Q: What does r2SCAN+rVV10 give for a free-standing (101) film of 8 cation layers cut from polar orthorhombic (Pca21) Hf0.5Zr0.5O2 (polar axis c, Hf and Zr in alternate planes, at +3% biaxial strain, bare) (remark: not checked against measurements; includes the effect of the field from its faces' net charge; it may have no barrier to the lower form; only metastable)?
A: The ΔE above the lowest-energy configuration found for the same film is 37 meV per cation.